Calculated properties

crystal & system & functional & remark & thermodynamic energy threshold E$_{thr}$ at 0 K [eV] \\
\hline
dipolar dissociation (DD) channel e⁻ + RhOCl$_{2}$ → Cl⁻ + [RhOCl]⁺ + e⁻ (gas phase) & - & CCSD(T)//ωB97X-D3(BJ) & not checked against measurements; some of this molecule's thresholds have a large triples correction; a ground state's spin is unsure; spin-contaminated & 9.31 \\
gas-phase dissociative ionization e⁻ + Sb2 → Sb⁺ + Sb + 2 e⁻ & parent molecule: diantimony & CCSD(T)//ωB97X-D3(BJ) & not checked against measurements; an atom's spin-orbit lowering may be too small & 11.31 \\
gas-phase dissociative ionization e⁻ + HfCpBr2 → HfBr2 + Cp⁺ + 2 e⁻ & - & PBE0-D3(BJ)//ωB97X-D3(BJ) & not checked against measurements & 12.98 \\
gas-phase dissociative ionization e⁻ + Hacnac → CH3NHC(CH)CH3 + CH3CO⁺ + 2 e⁻ & parent molecule: 4-methylamino-3-penten-2-one & B2GP-PLYP-D3(BJ)//ωB97X-D3(BJ) & this method's mean absolute error is over its lab check's limit & 11.51 \\
gas-phase dissociative ionization e⁻ + Si(iPr)Cl2 → Si(iPr)Cl + Cl⁺ + 2 e⁻ & - & CCSD(T)//ωB97X-D3(BJ) & not checked against measurements & 16.26 \\
dipolar dissociation (DD) channel e⁻ + IrH$_{2}$ → H⁻ + [IrH]⁺ + e⁻ (gas phase) & - & ωB97M-V//ωB97X-D3(BJ) & not checked against measurements & 11.07 \\
gas-phase dissociative ionization e⁻ + BMe2(OH2) → BMe2 + H2O⁺ + 2 e⁻ & - & ωB97M-V//ωB97X-D3(BJ) & not checked against measurements & 12.66 \\
the gas-phase dissociative electron attachment e⁻ + Ni(OH)2 → Ni(OH)⁻ + OH & - & PBE0-D3(BJ)//ωB97X-D3(BJ) & not checked against measurements; a ground state's spin is unsure & 2.95 \\
dissociative attachment process e + SiClBr$_{2}$I → I + SiClBr$_{2}$⁻ in the gas phase & - & PBE0-D3(BJ)//ωB97X-D3(BJ) & not checked against measurements & 0.03 \\
gas-phase dissociative ionization e⁻ + EtCp → C5H4⁺ (SMILES [C]1C=CC=C1) + C2H5 + 2 e⁻ & parent molecule: ethylcyclopentadienyl radical & B2GP-PLYP-D3(BJ)//ωB97X-D3(BJ) & not checked against measurements & 12.81 \\
dissociative electron ionisation of an isolated GeH(NH$_{2}$)$_{3}$ molecule into Ge(NH$_{2}$)$_{3}$⁺, atomic hydrogen and 2 outgoing electrons & - & CCSD(T)//ωB97X-D3(BJ) & not checked against measurements & 9.53 \\
dissociative electron ionisation of an isolated SnCl$_{2}$Br molecule into SnCl$_{2}$⁺, atomic bromine and 2 outgoing electrons & - & CCSD(T)//ωB97X-D3(BJ) & not checked against measurements & 11.26 \\
the gas-phase ion-pair formation e⁻ + Si(nBu)Cl2 → SiCl2⁻ + nBu⁺ (rearranged) + e⁻ & - & r²SCAN-D4//ωB97X-D3(BJ) & not checked against measurements & 7.76 \\
the gas-phase ion-pair formation e⁻ + Rh(EtCp)(CO) → Rh(EtCp)⁻ + CO⁺ + e⁻ & - & B2GP-PLYP-D3(BJ)//ωB97X-D3(BJ) & not checked against measurements; a ground state's spin is unsure & 15.82 \\
gas-phase dissociative ionization e⁻ + Ti(NMe2)2(OH)2 → Ti(NMe2)(OH)2 + NMe2⁺ + 2 e⁻ & - & B2GP-PLYP-D3(BJ)//ωB97X-D3(BJ) & not checked against measurements; a ground state's spin is unsure; the ion is taken intact, though it has a lower isomer & 12.05 \\
gas-phase dissociative ionization e⁻ + ZrCpF2 → ZrCpF + F⁺ + 2 e⁻ & - & PBE0-D3(BJ)//ωB97X-D3(BJ) & not checked against measurements & 23.95 \\
MoO(OH) + Cl⁺ + 2e⁻ channel in the electron ionization of gas-phase MoOCl(OH) & - & B2GP-PLYP-D3(BJ)//ωB97X-D3(BJ) & not checked against measurements & 17.24 \\
Y(NH$_{2}$)⁺ + NH$_{2}$⁻ channel in the electron-impact ion-pair dissociation of gas-phase Y(NH$_{2}$)$_{2}$ & - & CCSD(T)//ωB97X-D3(BJ) & not checked against measurements & 9.00 \\
ion-pair dissociation of gaseous LiCl into Li⁺ and Cl⁻ by electron impact & - & CCSD(T)//ωB97X-D3(BJ) & not checked against measurements & 6.64 \\
dissociative electron capture by gaseous Ta(CF$_{3}$)Cl$_{4}$ to give Ta(CF$_{3}$)Cl$_{3}$ + Cl⁻ & - & B2GP-PLYP-D3(BJ)//ωB97X-D3(BJ) & not checked against measurements & 0.32 \\
dissociative electron capture by gaseous ZrCl(OH)$_{3}$ to give Zr(OH)$_{3}$ + Cl⁻ & - & PBE0-D3(BJ)//ωB97X-D3(BJ) & not checked against measurements & 1.57 \\
gas-phase ion-pair formation e⁻ + SnCl3(StBu) → SnCl2(StBu)⁺ + Cl⁻ + e⁻ & - & r²SCAN-D4//ωB97X-D3(BJ) & not checked against measurements & 7.56 \\
gas-phase dissociative ionization e⁻ + Si(NEtMe)(OMe)2 → Si(OMe)2⁺ + NEtMe + 2 e⁻ & - & ωB97M-V//ωB97X-D3(BJ) & not checked against measurements & 10.34 \\
dipolar dissociation (DD) channel e⁻ + CFBrI → I⁻ + [CFBr]⁺ + e⁻ (gas phase) & - & ωB97M-V//ωB97X-D3(BJ) & not checked against measurements & 8.09 \\